The F-vacancy pair (F_{O}–V_{In}) in bixbyite In2O3 (Ia-3) (on the In site with 6 O neighbours at a mean 2.19 Å, net spin 1 μB at charge -1 and 0 μB at charge -2) was studied in r2SCAN (remark: one charge is never the lowest (negative U); the host also self-traps holes; such energies were too low in their lab check), where its vertical optical emission energy, defect to valence band, charge -2 before capture equals 0.51 eV.